| compound | space group | case | functional | surface energy σ [J m⁻²] |
|---|---|---|---|---|
| KCaCO<sub>3</sub>F(11-20) surface | P-6m2 | d<sub>slab</sub> = 5.2 Å | r2SCAN+D3(BJ)-ATM | 0.60 |
| Ga<sub>2</sub>BSbAs<sub>2</sub>(11-20) surface | P3m1 | d<sub>slab</sub> = 3.9 Å | r2SCAN | 0.59 |
| rhombohedral indium sesquioxide(0001) surface | - | d<sub>slab</sub> = 9.7 Å | MACE-MPA-0 (machine-learned potential) | 1.13 |
| ordered GaAs<sub>0.2</sub>Sb<sub>0.8</sub>(1 0 0) surface | I-4m2 | d<sub>slab</sub> = 6.5 Å | PET-MAD-S 1.6 (machine-learned potential) | 0.60 |